1. amorphous form of In2O3, O atom (neighbours In at 2.04 Å (which has 4 O), In at 2.07 Å (5 O), In at 2.13 Å (5 O); 2.83 Å from the defect) at an O vacancy (charge +2; the missing O was bonded to 3 In; nearest metals In at 2.3 Å, In at 2.4 Å, In at 3.3 Å, In at 3.4 Å and In at 4.0 Å): r²SCAN ΔSCF (remark: not checked against measurements; a learned potential made the glass; includes a lasting rearrangement of the glass; without the cell's charged background, about 0.2 eV higher per unit of positive charge) O 1s core-level binding energy shift relative to the O average in the defect-free film 0.57 eV
2. amorphous SiO2 with an orthorhombic Hf0.5Zr0.5O2(100) overlayer, O atom (bonded to 1 Si at 1.63 Å, 1 Hf at 2.08 Å and 1 Zr at 2.34 Å; 3.2 Å from the defect's centre; at the interface) at an O vacancy with added F (charge 0; spin moment 1 μB; 0.7 Å into the orthorhombic Hf0.5Zr0.5O2 from the interface) in a stack: r²SCAN ΔSCF on HSE06 geometries (remark: atoms' shifts narrowly missed their lab check; one small model of the interface; the alloy is an ordered stand-in; the mean of any spin-split line) O 1s chemical shift relative to the same atom in the absence of the defect -0.09 eV
3. Al2O3-on-GaN heterostructure with (0001) substrate orientation, O atom (bonded to 1 H at 0.97 Å and 2 Al at 1.81 to 1.89 Å; bonded to the added H; 3.1 Å into the amorphous Al2O3 from the interface at the Ga face (0001) of GaN) at an O vacancy with added H (charge +3; 2.7 Å into the amorphous Al2O3 from the interface at the Ga face (0001) of GaN) in a stack: PBEsol ΔSCF on HSE06 geometries (remark: atoms' shifts narrowly missed their lab check; one small model of the interface; the glass has partly ordered; includes a wider rearrangement of the stack; atoms move off their sites; the passivant doesn't stay bonded at the defect) O 1s core-level shift with respect to the mean binding energy in the interior of a-Al2O3 without the defect 3.02 eV, O 1s core-level shift in the initial-state approximation, relative to the average for atoms inside the amorphous Al2O3 in the absence of the defect 2.72 eV, ΔBE(O 1s), final-state component, w.r.t. avg. BE inside defect-free a-Al2O3 0.30 eV
4. bilayer of a-SiO2 on top of a-InGaZnO4, O atom (bonded to 1 N at 1.37 Å and 2 Ga at 2.00 to 2.03 Å; bonded to the added N; 2.6 Å into the amorphous InGaZnO4 from the interface) at an O vacancy with 2 N in place of 2 O beside it (charge +5; spin moment 1 μB; 1.4 Å into the amorphous InGaZnO4 from the interface) in a stack: HSE06 ΔSCF (remark: atoms' shifts narrowly missed their lab check; one small model of the interface; the mean of any spin-split line; includes a wider rearrangement of the stack; an unsure alignment; atoms move off their sites; the defect has rebonded away from its first site) O 1s chemical shift relative to the same atom in the absence of the defect 3.35 eV
5. amorphous In-Ga-Zn oxide (In:Ga:Zn = 1:3:6), O atom (neighbours Zn at 1.91 Å (which has 4 O), In at 2.09 Å (5 O), In at 2.10 Å (5 O); 1.72 Å from the defect) at an O vacancy (charge +2; the missing O was bonded to 3 In and 1 Zn; nearest metals Zn at 2.4 Å, In at 2.4 Å, In at 2.5 Å, In at 2.7 Å and In at 2.9 Å): LAK ΔSCF on r²SCAN geometries (remark: not checked against measurements; a learned potential made the glass; includes a lasting rearrangement of the glass; without the cell's charged background, about 0.2 eV higher per unit of positive charge) O 1s core-level binding energy shift relative to the O average in the defect-free film -0.46 eV
6. amorphous Ga-Zn oxide (Ga:Zn = 5:1), O atom (neighbours Ga at 1.87 Å (which has 4 O), Ga at 1.88 Å (4 O), Zn at 1.93 Å (4 O); 2.53 Å from the defect) at an O vacancy (charge 0; the missing O was bonded to 2 Ga and 1 Zn; nearest metals Ga at 1.6 Å, Ga at 1.6 Å, Zn at 2.3 Å, Ga at 2.9 Å and Ga at 3.2 Å): HSE06 ΔSCF on r²SCAN geometries (remark: not checked against measurements; a learned potential made the glass) O 1s core-level binding energy shift relative to the O average in the defect-free film 0.32 eV
7. SiO2 layer on the (001) surface of silicon, O atom (bonded to 1 P at 1.64 Å and 1 Si at 1.64 Å with an angle of 152°; bonded to the added P; 0.7 Å into the Si from the interface) at a Si dangling bond (backed by two Si and one O) with P in place of the Si (charge 0; 1.1 Å into the Si from the interface) in a stack: HSE06 ΔSCF (remark: atoms' shifts narrowly missed their lab check; one small model of the interface) O 1s chemical shift relative to the same atom in the absence of the defect 0.18 eV
8. a-In–Ga–Zn–O with cation ratio In:Ga:Zn = 2:3:1, O atom (neighbours Ga at 1.93 Å (which has 5 O), In at 2.05 Å (5 O), In at 2.15 Å (5 O); 2.51 Å from the defect) at an O vacancy with one H 2.5 Å away (charge -1; as H on metal; the missing O was bonded to 2 In, 1 Ga and 1 Zn; the metals nearest to the vacant site are In at 1.6 Å, Ga at 1.7 Å, Zn at 2.3 Å, In at 2.6 Å and In at 3.5 Å): r²SCAN ΔSCF (remark: not checked against measurements; a learned potential made the glass; metals trap two of the electrons, and in HSE06 such forms are almost never as stable as charge +1; without the cell's charged background, about 0.2 eV higher per unit of positive charge) O 1s core-level binding energy shift relative to the O average in the defect-free film -0.87 eV